DFT results

α-alumina, Al-site C paired with a missing Al atom, charge -2, atom: C with 3 O at 1.29 Å, part of the defect by r2SCAN ΔSCF (remark: such values missed their lab check) → initial-state part of the C 1s shift (relative to C on Al's site at charge +1) -1.05 eV
wurtzite AlN co-doped with B (8.33% of cation sites) and La (8.33% of cation sites), zero stress, one Al40B4La4N48 special quasirandom structure (SQS), single-domain by LDA (remark: the same calculation in r2SCAN+rVV10 missed its lab check) → piezoelectric constant d33 8.5 pm/V, piezoelectric constant d31 -3.7 pm/V, piezoelectric constant d15 -5.8 pm/V, piezoelectric constant d33,f of a clamped film (along c) 5.67 pm/V
amorphous Si3N4 with F and NH surface densities of 4.3 and 4.3 nm⁻², respectively, HfCl4 adsorbed, in-plane cell area 1.16 nm², pressure of the gas 10 Pa by transition-state theory on HSE06-D3(BJ)//r2SCAN+rVV10 (remark: not checked against measurements; one patch of a glass that a learned potential made; the slab has a lower form) → log10 of the equilibrium fractional coverage by the intact molecule, ignoring reactions (250 °C) -2.6
AlHF → AlH + F (gas phase) by ωB97M-V//ωB97X-D3(BJ) (remark: not checked against measurements) → bond dissociation energy at 0 K 5.12 eV
the second transition state in the aqueous cleavage of the Ge-Ge bond of Ge(GeH3)F2-GeH3 (a cluster model of germanium) by HF2⁻, 3 further explicit waters, etchant at 1 mol/L, associative path; at this point: Ge-F forms, Ge-Ge breaks and H transfer by B3LYP-D4/C-PCM (remark: the vibrations don't confirm a saddle) → Ge-Ge distance (bond to the leaving group) 3.748 Å, magnitude of the imaginary frequency 29 cm-1, Ge-F distance (forming bond) 2.711 Å, angle between the forming bond and the bond to the leaving group 94 degrees
rutile-phase TiO2 with 1 substitutional Si on the Ti sublattice per 8-formula-unit supercell, (101) film coherently strained to RuO2, space group P-1, ideal rutile axes by r2SCAN+rVV10 (remark: this method missed its lab check; r2SCAN+rVV10 missed a lab check of how strain shifts anatase's soft mode; undoped rutile TiO2 comes out much too soft) → soft-mode frequency along a 166 cm-1, soft-mode frequency along b 166 cm-1, soft-mode frequency along c 126 cm-1, soft-mode share of the ionic permittivity along a 0.36, soft-mode share of the ionic permittivity along b 0.20, soft-mode share of the ionic permittivity along c 0.35
amorphous In-Ga-Zn-O (In:Ga:Zn = 10:1:1), In atom (neighbours O at 2.07, 2.07, 2.13, 2.17 and 2.20 Å; nearest metal In at 3.13 Å), quenched structure 2, no defects by r2SCAN ΔSCF (remark: not checked against measurements; a learned potential made the glass) → core-level In 3d binding-energy shift (relative to its element's mean in the defect-free film) 0.25 eV
surface reaction AlH(CH3)2Cl* + TiCl3* → Ti(CH3)Cl3* + AlH(CH3)Cl* on the Al-terminated γ-TiAl(110) surface by r2SCAN+rVV10//rev-vdW-DF2 (remark: this method puts whole depositions too far uphill; a bond is so stretched that an adsorbate may be little more than its pieces; the energy of spin polarization is rev-vdW-DF2's; the slab's lower magnetic state isn't used) → reaction energy (each species adsorbed separately) -0.40 eV